DFT results

[HSE06 on r2SCAN geometries] amorphous InGaZnO4 with a low mass density of 5.53 g cm⁻³, O atom (bonded to 2 In and 1 Ga; 3.26 Å from the defect) at an O vacancy (charge +2; the missing O was bonded to 2 In, 1 Ga and 1 Zn; nearest metals Ga at 2.0 Å, Zn at 2.0 Å, In at 2.2 Å, In at 2.7 Å and In at 2.8 Å) (remark: such values missed their lab check; a learned potential made the glass): quadrupole coupling C_Q of ¹⁷O = 5.07 MHz